Calculated properties

- BaPdAg2In4 intermetallic (R-3m): WC density of states within about 0.4 eV of the Fermi level 0.421 states/eV per atom
- SrCaAu2Sn2 intermetallic (P-3m1), (11-20) facet, 9.6 Å thick: PET-OMat-S (machine-learned potential) surface energy 0.71 J/m2
- delafossite PtCoO2: N12 density of states within about 0.4 eV of the Fermi level 0.290 states/eV per atom
- Cs4ClF3 (Pm-3m): DFT (PBEsol) mean electronic relative permittivity 2.399, long-wavelength refractive index (mean over directions) 1.549, birefringence (extraordinary less ordinary index) 0.000
- Cs2NaLaBr4Cl2 (I4/mmm): DFT (r2SCAN) (remark: doubtful) hole mass (harmonic mean over directions) 1.546 m_e
- AgCuF3 (Pnma), (001) surface, 5.5 Å film: DFT (PBEsol) (remark: doubtful) net moment 0.00 μB/atom
- Sr2Ir3O8 (strontium iridium oxide) (C2/m): DFT (r2SCAN) lattice constant a 11.35 Å, lattice constant b 6.360 Å, lattice constant c 5.389 Å
- HfV6P4 (hafnium vanadium phosphide) (P-6m2), neutral missing P atom (6-fold site), 33-atom host supercell: HSE12s density of states within about 0.4 eV of the Fermi level 0.549 states/eV per atom
- CdCoC2O6 (R-3), neutral interstitial F, 40-atom host supercell: DFT (PBEsol) largest shift of a host atom 1.322 Å
- LaGa6 intermetallic (P4/nbm), (101) facet, 9.4 Å thick: PET-MAD-S 1.6 (machine-learned potential) (remark: doubtful) surface energy 0.83 J/m2
- TiNb2Si5Ge (C2): PET-OMat-S (machine-learned potential) bulk modulus 158 GPa
- V6AsP (Pm-3): SevenNet-0 (machine-learned potential) energy of mixing from V3P and V3As in the Pm-3n structure 1.592 meV/atom